When a (11-21) grain boundary in ruthenium doped interstitially with sulfur at position 1 is calculated with r2SCAN (our DFT code, on a learned potential's structure, coarse mesh), the energy of segregation per defect is -0.93 eV and the EGB is 0.3 J/m².

We ran r2SCAN on a (31-40) Ru grain boundary containing one O atom in each of interstitial voids 1 and 2 and found that its energy of segregation per defect is -1.65 eV, its EGB is 0.67 J/m² and its GB excess volume is 0.661 Å.

When a Σ3(111) grain boundary in Cu with substitutional O at the tight site (7-fold supercell) is calculated with r2SCAN (our DFT code, on a learned potential's structure, coarse mesh), the energy of segregation per defect is 0.0900 eV and the EGB is 0.0400 J/m².

We ran LDA (VASP, on a learned potential's structure, mesh ang: 32) on a (10-11) grain boundary in Ru with C in hole 2 and C in hole 3 and found that its energy of segregation per defect is -0.47 eV and its EGB is -0.51 J/m².

When a Ru (20-21) grain boundary with interstitial S at site 1 and substitutional O at the loose site is calculated with r2SCAN (our DFT code, on a learned potential's structure, grain ang: 16, mesh ang: 48, relaxed ang: 11), the energy of segregation per defect is -1.64 eV and the EGB is -1.15 J/m².

We ran r2SCAN on the (10-11) grain boundary of Ru interstitially co-doped with C at site 2 and N at site 3 and found that its energy of segregation per defect is -0.69 eV, its EGB is -1.11 J/m² and its GB excess volume is 1.01 Å.

We ran r2SCAN on a Σ3(112) grain boundary in W with H in hole 1 and H in hole 3 and found that its energy of segregation per defect is -0.48 eV, its EGB is -0.4 J/m², its GB excess volume is 0.352 Å and its specific resistance γR is 1.087 fΩ m².

When a Σ = 13 (320) CSL boundary in molybdenum (second configuration) containing one carbon impurity in each of interstices 1 and 2 is calculated with LDA (VASP, on a learned potential's structure), the energy of segregation per defect is -2.42 eV.

When a Σ17(410) grain boundary in Cu, second form, with C in hole 2 is calculated with r2SCAN (our DFT code, on a learned potential's structure, mesh ang: 32), the energy of segregation per defect is -0.58 eV.

We ran r2SCAN (our DFT code, on a learned potential's structure, mesh ang: 32, spin orbit: True) on the W Σ3(112) GB with interstitial O at site 1 and found that its energy of segregation per defect is -1.65 eV.

We ran r2SCAN (our DFT code, on a learned potential's structure, coarse mesh) on a Σ7(123) grain boundary in Cu with S in hole 3 and C for its tight atom, in a 2-fold cell and found that its energy of segregation per defect is -0.73 eV and its EGB is 0.48 J/m².

We ran r2SCAN (our DFT code, on a learned potential's structure, grain ang: 11.5, mesh ang: 24) on a Σ13(134) iridium grain boundary with F substituted at the spacious site, N substituted at the compressed site and one C atom in interstitial void 3 and found that its energy of segregation per defect is -1.39 eV and its EGB is 0.11 J/m².

We ran r2SCAN (VASP, on a learned potential's structure, cutoff ev: 450, mesh ang: 32, semicore: True) on a Σ3(111) grain boundary in Mo with O for its roomy atom, in a 2-fold cell and found that its energy of segregation per defect is -2.13 eV and its EGB is 1.09 J/m².

We ran r2SCAN (VASP, cutoff ev: 450, mesh ang: 32) on Co Σ11(113) with P_Co at the tight GB site and found that its energy of segregation per defect is -0.22 eV.

When a Σ5(210) grain boundary in Cu with S in hole 1 is calculated with PET-MAD (a learned potential), the energy of segregation per defect is -1.01 eV, the EGB is -0.17 J/m² and the GB excess volume is 1.27 Å.

We ran LDA (VASP, on a learned potential's structure, mesh ang: 32) on the Ir Σ3(111) GB with interstitial O at site 2 and found that its energy of segregation per defect is -1.69 eV.

When Σ9(221) Rh GB + F_Rh (loose site) is calculated with r2SCAN (our DFT code, on a learned potential's structure, mesh ang: 32), the energy of segregation per defect is -2.12 eV and the EGB is -0.38 J/m².

We ran r2SCAN on the (510) Σ13 coincidence-site-lattice boundary of molybdenum with an interstitial nitrogen atom in hole 1 and found that its energy of segregation per defect is -1.69 eV, its EGB is 0.88 J/m² and its GB excess volume is 0.304 Å.

When a Σ19(331) grain boundary in Rh with Si in hole 2 and B in hole 3 and B for its roomy atom and Si for its tight atom, in a 2-fold cell is calculated with r2SCAN, the energy of segregation per defect is -0.45 eV, the EGB is 0.35 J/m², the GB excess volume is 1.46 Å and the specific resistance γR is 0.877 fΩ m².

When a Σ19(331) grain boundary in Rh with O in hole 1 is calculated with HSE06 (VASP, on a learned potential's structure, mesh ang: 20), the energy of segregation per defect is -1.17 eV.

When the Co Σ5(310) grain boundary with C at interstitial site 1 is calculated with r2SCAN, the energy of segregation per defect is -0.9 eV, the EGB is 0.62 J/m², the GB excess volume is 0.232 Å and the specific resistance γR is 0.87 fΩ m².

We ran r2SCAN on a (10-13) grain boundary in Ru with C in hole 1 and S for its roomy atom and found that its energy of segregation per defect is -1.19 eV, its EGB is -0.92 J/m², its GB excess volume is 1.10 Å and its specific resistance γR is 0.752 fΩ m².

We ran r2SCAN on the Mo Σ9(221) GB with interstitial S at site 1 and found that its energy of segregation per defect is -2.84 eV, its EGB is 0.75 J/m² and its GB excess volume is 0.593 Å.

When a Σ3(112) grain boundary in Rh with S at interstitial site 1 and Cl at interstitial site 3 is calculated with r2SCAN, the energy of segregation per defect is -1.34 eV, the EGB is -1.47 J/m², the GB excess volume is 2.70 Å and the specific resistance γR is 1.127 fΩ m².